DFT results

r2SCAN on r2SCAN+rVV10 geometries predicts that a surface Ir atom (bonded to 9 Ir, and to Cl of the adsorbate; level with the adsorbate-free surface's top heavy atom; one of 3 alike) beside the adsorbed product of the step AlCl3 → AlCl2* + Cl* on Ir(111) (clean surface) (adsorption density 0.98 nm⁻²) (remark: the product may have lower forms) has a Bader effective charge of iridium in the ground state of 0.05 e, a Bader charge of Ir with the core hole (hole charge included) of -0.10 e and a highest minus lowest initial-state Ir 4f7/2 core-level shift (CLS) among like atoms of 0.05 eV.